First-principles data

We ran DFT (PBEsol) on the band of the bend of CH bonded to two C and Hf (the 5th highest in wavenumber of 5 such; 3 modes per cell) at the reacting site after the step N-H* + HfCp(NMe2)3 → N-Hf(C5H5)(NMe2)2* + HNMe2 on β-Si3N4(0001) (NH2: 6.0 nm⁻², NH: 6.0 nm⁻²) (cell area 1.5 nm²) (remark: not checked against measurements; the product may have lower forms) and found that its infrared intensity (per cell, field normal to the surface) is 24 km/mol.
When the band of the antisymmetric stretch of H bonded to two Si (one mode per cell) at the reacting site after the step H* + H* → H2(g) (with both atoms from the first of two neighbouring top atoms that aren't dimerised (SiH-H and SiH-H); each site atom also has an outer H) on H-covered Si(001)-2×1 (2.4 nm² cell) is calculated with r2SCAN+rVV10 (remark: not checked against measurements; this method's intensities are noisy on Si and Ge, and weak ones by twofold or more; the product may have lower forms), the infrared intensity (per cell, field normal to the surface) is 5.5 km/mol.
We ran DFT (PBEsol) on the band of the skeletal bend at CH bonded to two C and Ru (mixed with the antisymmetric Ru-C stretch of CH bonded to two C and Ru; one mode per cell) at the reacting site after the step O-H* + Ru(EtCp)(dmpd) → O-Ru(EtCp)* + Hdmpd (dmpd = 2,4-dimethylpentadienyl) on OH-terminated α-cristobalite SiO2(101) with 4.9 single Si-OH groups per nm² (cell area 1.6 nm²) (remark: not checked against measurements; the product may have lower forms; rough, from few k-points) and found that its infrared intensity (per cell, summed over both in-plane directions) is 0.5 km/mol.
When the band of the Ge-H stretch of GeH bonded to three Ge (3 modes per cell) at the reacting site after the step Si2H6(g) → Si2H5* + H* (at two bonded surface atoms (bare Ge and bare Ge)) on Ge(110) covered with hydrogen except at the reacting site (cell area 1.4 nm²) is calculated with rev-vdW-DF2 (remark: not checked against measurements; the product may have lower forms), the infrared intensity (per cell, field normal to the surface) is 38 km/mol.
We ran DFT (PBEsol) on the band of the bend of OH bonded to two Al (one mode per cell) at the reacting site before the step O-HfCl3* + H2O → O-HfCl2(OH)* + HCl (earlier: HfCl4 binds at O-H and loses Cl as HCl) on hydroxylated α-Al2O3(0001) (15.3 bridging OH/nm²) (cell area 1.4 nm²) (remark: not checked against measurements; rough, from few k-points) and found that its infrared intensity (per cell, summed over both in-plane directions) is 240 km/mol.